First-principles data

According to r2SCAN, In2NbO8V (P2) has a mean nearest-neighbour (NN) distance of niobium for a coordination number of 6 of 1.997 Å and a mean nearest-neighbour (NN) distance of vanadium for a coordination number of 6 of 1.909 Å.
At the r2SCAN level, AsNbP3Ta3 (Cm) shows a mean nearest-neighbour (NN) distance of niobium for a coordination number of 6 of 2.557 Å and a mean nearest-neighbour (NN) distance of tantalum for a coordination number of 6 of 2.555 Å.
According to r2SCAN, Li2TaNb5O16 (P1) has a mean nearest-neighbour (NN) distance of niobium for a coordination number of 6 of 2.010 Å.